Calculated properties

* the gas-phase reaction Mo(MeCp)(CO)(NO) + Si(OH)2(OSiH3)2 → MoH(OSi(OH)(OSiH3)2)(MeCp)(CO)(NO), second reactant: a molecular model of a geminal silanol; surface modeled: silica: ωB97X-D3(BJ) ΔS of reaction at 1 bar and 298 K -217.4 J/(mol K), zero-point energy difference (products minus reactants) -0.1 kJ mol⁻¹
* gas-phase ligand-exchange reaction NbF5 + SiH3N(CH3)2 → Nb(N(CH3)2)F4 + SiH3F: ωB97X-D3(BJ) ΔS of reaction at 1 bar and 298 K 1.5 J/(mol K), zero-point energy difference (products minus reactants) -0.8 kJ mol⁻¹
* gas-phase reaction MoCl5 + SiF(OSiH3)3 → MoCl4F + SiCl(OSiH3)3, second reactant: a molecular model of a fluoride; surface modeled: silica: ωB97X-D3(BJ) ΔS of reaction at 1 bar and 298 K 17.8 J/(mol K), zero-point energy difference (products minus reactants) -1.5 kJ mol⁻¹
* gas-phase reaction between SiHCl3 and CH3 yielding SiHCl2 and CH3Cl by abstraction: ωB97X-D3(BJ) ΔS of reaction at 1 bar and 298 K 21.2 J/(mol K), zero-point energy difference (products minus reactants) 13.7 kJ mol⁻¹
* gas-phase reaction CH3C(O)OH + Si(OH)(OSiH3)3 → H2O + Si(OSiH3)3(OC(O)(CH3)), second reactant: a molecular model of a lone silanol; surface modeled: silica: ωB97X-D3(BJ) ΔS of reaction at 1 bar and 298 K -48.9 J/(mol K), zero-point energy difference (products minus reactants) -3.8 kJ mol⁻¹
* the gas-phase reaction Hf(N(CH3)2)3Cp + SiH(NH2)3 → HfH(N(CH3)2)2Cp + Si(NH2)3(N(CH3)2), second reactant: a molecular model of a hydride on nitride; surface modeled: silicon nitride: ωB97X-D3(BJ) ΔS of reaction at 1 bar and 298 K -7.8 J/(mol K), zero-point energy difference (products minus reactants) 0.8 kJ mol⁻¹
* the gas-phase oxidative addition Rh(CH2CHCH2)(CO)2 + H2O → RhH(CH2CHCH2)(OH)(CO)2: ωB97X-D3(BJ) (remark: a species has a lower, rearranged form) ΔS of reaction at 1 bar and 298 K -153.2 J/(mol K), zero-point energy difference (products minus reactants) 4.9 kJ mol⁻¹
* MoBr4 + BH3 → MoHBr3 + BH2Br (gas-phase ligand exchange): ωB97X-D3(BJ) ΔS of reaction at 1 bar and 298 K 33.8 J/(mol K), zero-point energy difference (products minus reactants) 0.8 kJ mol⁻¹
* gas-phase oxidative addition Ir(C2H4)(acac) + Si2H6 → Ir(C2H4)(SiH3)2(acac), acac: acetylacetonate: ωB97X-D3(BJ) (remark: the bond is only partly broken in the product) ΔS of reaction at 1 bar and 298 K -178.5 J/(mol K), zero-point energy difference (products minus reactants) 11.5 kJ mol⁻¹
* the gas-phase protolysis BBr3 + CH3OH → BBr2OCH3 + HBr: ωB97X-D3(BJ) ΔS of reaction at 1 bar and 298 K -7.8 J/(mol K), zero-point energy difference (products minus reactants) -6.8 kJ mol⁻¹
* the gas-phase oxidative addition IrH(PF3)3 + H2 → IrH3(PF3)3: ωB97X-D3(BJ) ΔS of reaction at 1 bar and 298 K -134.6 J/(mol K), zero-point energy difference (products minus reactants) 19.5 kJ mol⁻¹
* gas-phase protolysis Rh(C2H4)2(acac) + HCOOH → Rh(C2H4)2(HCOO) + Hacac, Hacac: acetylacetone (enol), acac: acetylacetonate: ωB97X-D3(BJ) ΔS of reaction at 1 bar and 298 K 28.1 J/(mol K), zero-point energy difference (products minus reactants) -2.2 kJ mol⁻¹
* gas-phase reaction CoCp(CO) + SiH(OSiH3)3 → CoH(Si(OSiH3)3)Cp(CO), second reactant: a molecular model of a hydride; surface modeled: silica: ωB97X-D3(BJ) (remark: the bond is only partly broken in the product) ΔS of reaction at 1 bar and 298 K -215.3 J/(mol K), zero-point energy difference (products minus reactants) 8.6 kJ mol⁻¹
* gas-phase reaction between Zn(C2H5)2 and OH yielding Zn(CH3CH)(C2H5) and H2O by abstraction: ωB97X-D3(BJ) ΔS of reaction at 1 bar and 298 K 22.1 J/(mol K), zero-point energy difference (products minus reactants) -1.4 kJ mol⁻¹
* the gas-phase oxidative addition Rh(hfac)(CO) + SiH4 → RhH(SiH3)(hfac)(CO), hfac: hexafluoroacetylacetonate: ωB97X-D3(BJ) ΔS of reaction at 1 bar and 298 K -146.7 J/(mol K), zero-point energy difference (products minus reactants) 8.9 kJ mol⁻¹
* ZrCl4 + SiH2Cl2 → Zr(SiHCl2)Cl3 + HCl (silylation, gas phase): ωB97X-D3(BJ) ΔS of reaction at 1 bar and 298 K 1.5 J/(mol K), zero-point energy difference (products minus reactants) -6.9 kJ mol⁻¹
* the gas-phase oxidative addition PtCl2(CO) + HCl → PtHCl3(CO): ωB97X-D3(BJ) ΔS of reaction at 1 bar and 298 K -141.0 J/(mol K), zero-point energy difference (products minus reactants) 7.2 kJ mol⁻¹
* the gas-phase ligand exchange NbBr5 + Al(CH3)2Cl → NbBr4Cl + Al(CH3)2Br: ωB97X-D3(BJ) ΔS of reaction at 1 bar and 298 K 6.3 J/(mol K), zero-point energy difference (products minus reactants) 0.4 kJ mol⁻¹
* gas-phase silylation Ti(N(CH3)2)2Cl2 + SiH4 → Ti(N(CH3)2)(SiH3)Cl2 + HN(CH3)2: ωB97X-D3(BJ) ΔS of reaction at 1 bar and 298 K 29.5 J/(mol K), zero-point energy difference (products minus reactants) 9.9 kJ mol⁻¹
* protolytic elimination of HCl from NbCl5 + CH3OH to form Nb(CH3O)Cl4 in the gas phase: ωB97X-D3(BJ) ΔS of reaction at 1 bar and 298 K -5.0 J/(mol K), zero-point energy difference (products minus reactants) -9.2 kJ mol⁻¹
* the gas-phase oxidative addition Ru(dmbd)(CO)2 + H2 → RuH2(dmbd)(CO)2, dmbd: 2,3-dimethylbutadiene: ωB97X-D3(BJ) (remark: a species has a lower, rearranged form; the path may end in a higher isomer of the product) ΔS of reaction at 1 bar and 298 K -123.8 J/(mol K), zero-point energy difference (products minus reactants) 15.8 kJ mol⁻¹
* Rh(CH2CHCH2)(CO)2 + SiH2Cl2 → RhCl(CO)2 + SiH2ClCH2CHCH2 (gas-phase ligand exchange): ωB97X-D3(BJ) ΔS of reaction at 1 bar and 298 K 33.0 J/(mol K), zero-point energy difference (products minus reactants) -1.8 kJ mol⁻¹
* oxo-transfer reaction CuCl + N2O → CuOCl + N2 in the gas phase: ωB97X-D3(BJ) ΔS of reaction at 1 bar and 298 K 14.1 J/(mol K), zero-point energy difference (products minus reactants) -9.4 kJ mol⁻¹
* protolytic elimination of HCl from AlCl3 + N2H4 to form Al(NH2NH)Cl2 in the gas phase: ωB97X-D3(BJ) ΔS of reaction at 1 bar and 298 K -8.5 J/(mol K), zero-point energy difference (products minus reactants) -12.0 kJ mol⁻¹